According to DFT (r2SCAN), the (010) facet of Au$_2$GaInTe$_4$ [I222] has an ionization potential of 5.58 eV.

According to DFT (r2SCAN), N$_2$TeY$_3$ [P6$_3$/mmc] has a density of 6.25 g/cm³, an energy above competing phases of 128 meV/atom, a cohesive energy of 5.73 eV/atom and a states at Fermi level of 0.23 per eV per atom.

According to r2SCAN with the coupling to phonons, antiperovskite BInSc$_3$ (spin-orbit: if heavy) has a Sommerfeld coefficient γ in r2SCAN, with any correction for spin-orbit coupling of 16.62 mJ/(mol K²).

Measurements on BaSi2 (Pnma) find a band gap of 1.3 eV (orthorhombic, BaSi2 type, 300 K, indirect; one of two listed values). According to DD-r2SCANH with spin-orbit coupling, orthorhombic barium silicide has a computed band gap of 1.40 eV.

At the r2SCAN with independent particles and HSE06's gap, at long wavelengths level, As$_{11}$Si$_3$ [Pm] (gap: HSE06, wavelength: 589, thickness: 500) shows a long-wave refractive index by independent particles of 3.53 and a long-wave birefringence by independent particles of 0.310.

At the r2SCAN+rVV10 level, GeNb$_2$Te$_4$ [P$\bar{1}$] (temperature: 300) shows a lattice thermal conductivity in its best direction at 300 K by the Boltzmann equation in r2SCAN of 13.62 W/(m K), a mean lattice thermal conductivity with one isotope of each element at 300 K by the Boltzmann equation in r2SCAN of 9.53 W/(m K), a share of the heat-carrying phonons' scattering that is by four-phonon collisions at 300 K by the Boltzmann equation in r2SCAN of 2.3 %, a free path beyond which half of the heat is carried at 300 K by the Boltzmann equation in r2SCAN of 90.9 nm, a lattice thermal conductivity along a at 300 K by the Boltzmann equation in r2SCAN of 2.55 W/(m K) and a lattice thermal conductivity along b at 300 K by the Boltzmann equation in r2SCAN of 12.85 W/(m K).

At the DFT (r2SCAN) level, Al$_9$Co$_3$Cu$_2$ [P6$_3$/mmc] shows a net moment of 0.00 μB per atom.

According to Boltzmann equation in PBEsol, Au$_3$TaTe$_4$ [P$\bar{4}$3m] (temperature: 300) has a mean lattice thermal conductivity at 300 K by the Boltzmann equation in PBEsol of 2.23 W/(m K), a lattice thermal conductivity in its worst direction at 300 K by the Boltzmann equation in PBEsol of 2.23 W/(m K), a ratio of the best direction's lattice thermal conductivity to the worst's at 300 K by the Boltzmann equation in PBEsol of 1.00, a mean width of the phonons, as a share of their frequency, at 300 K by the Boltzmann equation in PBEsol of 2.38 % and a share of the lattice thermal conductivity that is tunnelling between modes at 300 K by the Boltzmann equation in PBEsol of 2.24 %.

According to DFT (r2SCAN), the (10$\bar{1}$0) facet of MnS (manganous sulfide) [P6$_3$/mmc] has a surface energy of 0.71 J/m².

According to hybrid DFT (HSE06), Be$_4$CoCuO$_6$ [P$\bar{3}$m1] (temperature: 300) has a lattice thermal conductivity along c at 300 K by the Boltzmann equation in HSE06 of 45.20 W/(m K).

At the rev-vdW-DF2 level, Rh$_2$Zn [R$\bar{3}$m] shows a net moment of 0.00 μB per atom.

At the r2SCANh level, TiGeO3 [R-3] shows a computed band gap of 1.90 eV.

At the Meep, on r2SCAN+rVV10 with the gap of HSE06 level, MgCd3Sb2As6 [P1] shows a wire-grid extinction ratio at 365 nm of 46.7 dB and a wire-grid transmittance at 365 nm of 61 %.

At the hybrid DFT (HSE06) level, AgPtSn$_2$TmZr [R3m] (remark: 4f levels left out) shows a computed band gap of 0.50 eV.

According to DFT (r2SCAN), In$_8$O$_{15}$Sn$_2$ [C2/c] has a lowest plasma frequency of any direction of 2.79 eV, a highest plasma frequency of any direction of 3.39 eV, a plasma frequency along a of 3.33 eV, a plasma frequency along b of 3.39 eV, a plasma frequency along c of 2.80 eV and a root-mean-square Fermi velocity of 8.35 10⁵ m/s.

According to DFT (r2SCAN), Ta2V3Ge [Cmcm] has a volume of 14.9 Å³ per atom.

According to r2SCAN, for the best-conducting or the mean polarisation, Cu$_{37}$Ga$_9$Si$_6$ [R3m] (wavelength: 633, thickness: 10) (remark: above a zero of ε1 at 0.65 eV that is too damped to count) has an energy of the lowest plasmon for the best-conducting or the mean polarisation of 15.36 eV.

According to hybrid DFT (HSE06), AsS$_3$Tl$_3$ [P2$_1$3] has a computed band gap of 2.07 eV.

At the DFT-PBEsol level, Co$_7$GaNi$_8$ [Pmm2] shows a mean spin polarisation of a current that phonons alone scatter of 89 %, a largest spin polarisation along any direction of a current that phonons alone scatter of 93 %, a size of the mean spin polarisation of a current that phonons alone scatter of 89 % and a phonon-limited resistivity at 300 K along the best direction of 4.52 μΩ cm.

According to r2SCAN+U, GeMnO$_5$Ti [P$\bar{1}$] (remark: without LO-TO splitting) has a top optical phonon of 889 cm⁻¹.

According to DFT (r2SCAN), OTl [R$\bar{3}$m] has a bulk modulus of 92 GPa.

According to DFT (r2SCAN), BiLa$_4$LuO$_{24}$V$_6$ [C2] has a density of 5.80 g/cm³, an energy above competing phases of 24 meV/atom and a cohesive energy of 6.35 eV/atom.

At the DFT (r2SCAN) level, B$_4$CN$_2$ [Imma] shows a resistivity at 300 K of 5.6 μΩ cm.

According to HSE06 with spin-orbit coupling, AuLiSe [P4/nmm] has a band gap by HSE06 with spin-orbit coupling of 0.47 eV and an inversion energy by HSE06 (negative if inverted) of 0.47 eV.

Measurements on SrMoO4 (I41/a) find a bulk modulus of 72.6 GPa (adiabatic, Hill average from single-crystal elastic constants, ultrasonic pulse). At the DFT (r2SCAN) level, scheelite-type strontium molybdate(VI) shows a bulk modulus of 73 GPa.

At the r2SCAN+U level, Cs$_2$NiO$_3$ [Cmcm] shows a largest atomic moment of 1.86 μB, a magnetisation of 0.00 T and a lead of parallel spins over the best other order of -246 meV per magnetic atom.

According to r2SCAN+U, F$_4$NaU [P3] has a computed least direct gap of 1.94 eV.

According to DFT (r2SCAN), SiO$_2$ (silicon(IV) oxide) [I$\bar{4}$2d] (temperature: 600) has a lattice thermal conductivity in its best direction at 600 K by the Boltzmann equation in r2SCAN of 5.33 W/(m K), a mean lattice thermal conductivity with one isotope of each element at 600 K by the Boltzmann equation in r2SCAN of 5.26 W/(m K), a share of the heat-carrying phonons' scattering that is by four-phonon collisions at 600 K by the Boltzmann equation in r2SCAN of 40.0 %, a free path beyond which half of the heat is carried at 600 K by the Boltzmann equation in r2SCAN of 3.4 nm, a lattice thermal conductivity along a at 600 K by the Boltzmann equation in r2SCAN of 5.33 W/(m K) and a lattice thermal conductivity along b at 600 K by the Boltzmann equation in r2SCAN of 5.33 W/(m K).

At the DFT (r2SCAN) level, the (110) facet of O$_6$Sr$_2$TaTi [Fm$\bar{3}$m] shows a work function of 2.68 eV.

At the DFT (r2SCAN) level, TlYS2 [R-3m] shows an electronic permittivity by r2SCAN of 6.59.

According to DFT (r2SCAN), Ni$_2$PPd [Cmcm] has a Fermi velocity of 4.59 10⁵ m/s.

At the MPB, on r2SCAN with the gap of HSE06 level, B$_2$O$_5$Sn [P2$_1$/c] shows a shortest wavelength at which a waveguide's dispersion is anomalous of 624 nm.